Calculated properties

We ran MACE-MPA-0 (machine-learned potential) on cubic Cu$_7$Fe in Fm$\bar{3}$m (remark: not the ground state) and found that its volume is 12.1 Å³ per atom.